When 1T-PtS2 in P-3m1 is calculated with G0W0@r²SCAN, with spin-orbit coupling where it matters, at 300 K, the density-of-states mass of the electrons by G0W0 is 1.38 mₑ.
We ran G0W0@r²SCAN, with spin-orbit coupling where it matters, at 300 K on inverse spinel magnesium orthostannate in Imma, #74 (start: r²SCAN, carriers: electrons) and found that its density-of-states mass of the electrons by G0W0 is 0.33 mₑ.
We ran G0W0@r²SCAN, with spin-orbit coupling where it matters, at 300 K on Hg2GeTe4 in I-4 (start: r²SCAN, carriers: electrons) and found that its density-of-states mass of the electrons by G0W0 is 0.08 mₑ.
We ran G0W0@r²SCAN, with spin-orbit coupling where it matters, at 300 K on TiPbBa2O6 in Fm-3m, #225 (start: r²SCAN, carriers: electrons) and found that its density-of-states mass of the electrons by G0W0 is 0.80 mₑ.
When K2TaSbO6 in Fm-3m is calculated with G0W0@r²SCAN, with spin-orbit coupling where it matters, at 300 K, the density-of-states mass of the electrons by G0W0 is 0.77 mₑ.
We ran G0W0@r²SCAN, with spin-orbit coupling where it matters, at 300 K on PbTa2O6 in P4/mmm and found that its density-of-states mass of the electrons by G0W0 is 0.92 mₑ.
When Nb2Se9 in P-1, #2 is calculated with G0W0@r²SCAN, with spin-orbit coupling where it matters, at 300 K, the density-of-states mass of the electrons by G0W0 is 2.62 mₑ.
We ran G0W0@r²SCAN, with spin-orbit coupling where it matters, at 300 K on WTeSe in P63mc, #186 and found that its density-of-states mass of the electrons by G0W0 is 1.31 mₑ.